First-principles data

Cl6Cs2LiTl [Fm-3m, no. 225] | r2SCAN+rVV10 | formation energy -1.82 eV per atom
Al2B2Ir5Mg [Cmmm, no. 65] | r2SCAN meta-GGA | formation energy -0.61 eV per atom
Li4PbZn3 [I-42d, no. 122] | r2SCAN meta-GGA | formation energy -0.27 eV per atom
CrGaMn2 [Fm-3m, no. 225] | DFT (PBEsol) | formation energy -0.04 eV per atom
Hf6Ni9Sc4 [P-1, no. 2] | r2SCAN meta-GGA | formation energy -0.37 eV per atom
Cu4K5O9 [P1, no. 1] | r2SCAN meta-GGA | formation energy -1.06 eV per atom
Ca2MgSb2 [Cmc21, no. 36], no spin | r2SCAN meta-GGA | formation energy -1.07 eV per atom
H2MnO4Zn [Pm, no. 6] | r2SCAN+rVV10 | formation energy -1.56 eV per atom
Ni2ZnB2 [Cmmm] | r2SCAN+rVV10 | formation energy -0.18 eV per atom
B2CaCrO5 [P-1, no. 2] | r2SCAN+U+rVV10 | formation energy -2.70 eV per atom
H3KZn [Pm-3m, no. 221] | r2SCAN meta-GGA | formation energy -0.12 eV per atom
NiCO3 [P6322] | r2SCAN+U | formation energy -1.42 eV per atom [measured: NiCO3 (R-3c): formation enthalpy = -689.1 kJ/mol, or -1.428 eV/atom (single crystal, 298 K)]
Ge2K4O11Os2 [R-3m, no. 166] | r2SCAN meta-GGA | formation energy -1.58 eV per atom
Cr4CuFeS8 [F-43m, no. 216] | DFT (PBE) | formation energy -0.66 eV per atom
CaCeF6 [P42/m, no. 84] | r2SCAN meta-GGA | formation energy -4.08 eV per atom
LiLu2Cl6 [C2/m] | r2SCAN meta-GGA | formation energy -2.28 eV per atom
KBaBi6 [Fm-3m] | r2SCAN meta-GGA | formation energy -0.32 eV per atom
Cs3TaSe6 [P1] | r2SCAN meta-GGA | formation energy -1.07 eV per atom
CsSi2O3N [P6322] | r2SCAN+rVV10 | formation energy -2.40 eV per atom
Nb6Ti2Zr [I4/mmm, no. 139] | DFT (PBE) | formation energy 0.05 eV per atom
K4EuMgTe4 [I222] | DFT (PBE) | formation energy -1.12 eV per atom
Re3SbS3 [R-3] | r2SCAN meta-GGA | formation energy -0.36 eV per atom
Sr4AuN2Cl [P2/m] | r2SCAN meta-GGA | formation energy -1.20 eV per atom
Ca2Cl6Cr [C2, no. 5] | r2SCAN+U | formation energy -2.24 eV per atom
NbO4Sc [Pc, no. 7] | r2SCAN meta-GGA | formation energy -3.34 eV per atom
PtSnZr [Pnma, no. 62] | r2SCAN meta-GGA | formation energy -0.87 eV per atom
Ca2HgPt2 [Immm, no. 71] | r2SCAN meta-GGA | formation energy -0.89 eV per atom
As2AuLa [P21/m, no. 11] | r2SCAN meta-GGA | formation energy -0.84 eV per atom
Lu2Au2Al [P4/mbm] | r2SCAN meta-GGA | formation energy -0.79 eV per atom
Ba2CoSbO6 [P-6m2] | r2SCAN+U | formation energy -2.23 eV per atom
Cr6NiPt [Pm-3, no. 200], no spin | r2SCAN meta-GGA | formation energy 0.25 eV per atom
Cl2HfLa2O4 [I4/mmm, no. 139] | HSE06 hybrid DFT | formation energy -3.29 eV per atom